DFT results

With MACE-MPA-0+D3(BJ) (machine-learned potential), we obtain for rhombohedral Cd$_{3}$Zn$_{4}$Se$_{7}$ (No. 160) ((0001) plane strained biaxially by +1%) (remark: without LO-TO splitting) a highest-frequency Γ mode without LO–TO splitting of 227 1/cm.

With DFT-HSE06, we obtain for monoclinic Nb$_{10}$CoRh (No. 12) ((100) plane strained biaxially by -3%) an electronic density of states near the Fermi level (within about 0.4 eV) of 0.677 states/eV per atom, a ΔE vs. the undeformed cell of 25.72 meV/atom and a direction-averaged in-plane stress σ$_{ip}$ (positive for tension) of -7.330 GPa.

Calculations on orthorhombic LaAgOS (No. 67) with WC yield a calculated min. direct gap of 1.853 eV.

With DFT-r2SCAN, we obtain for CdZnSn2O6 (R3) (on the lattice of CoZnSn2O6) (remark: without LO-TO splitting) a highest-frequency Γ mode without LO–TO splitting of 687 1/cm.